Computed values

[HISS] monoclinic CaTi2WO8 (C2/m), (100) surface, 3.5 Å film: computed min. direct gap = 2.509 eV